Computed values

[LAK on r²SCAN geometries] amorphous InGaZnO4 quenched at 270 K/ps, Ga atom (bonded to 4 O; to 5 O without the defect; 2.34 Å from the defect) at an O vacancy (charge 0; the missing O was bonded to 1 In, 2 Ga and 1 Zn; nearest metals In at 1.2 Å, Ga at 1.7 Å, Ga at 2.3 Å, Zn at 2.6 Å and In at 3.6 Å) (remark: such values missed their lab check; a learned potential made the glass): C_Q(⁷¹Ga) = 22.3 MHz
[DFT (r2SCAN)] low quartz (silicon(IV) oxide), Sn_Si-V_O complex, defect charge of +2: net atomic charge from Bader analysis for one O atom 2.4 Å from the center of the defect = -1.36 e, net atomic charge from Bader analysis for one O atom 2.7 Å from the center of the defect = -1.60 e, partial charge q from Bader analysis of one O atom 2.9 Å away from the defect center, the lower in signed value of 2 types there = -1.60 e, Bader charge on a single O atom at 2.9 Å from the defect centre, the higher of 2 distinct values there = -1.41 e, net atomic charge from Bader analysis for one Si atom 2.9 Å from the center of the defect = 3.21 e, net atomic charge from Bader analysis for one O atom 3.0 Å from the center of the defect = -1.61 e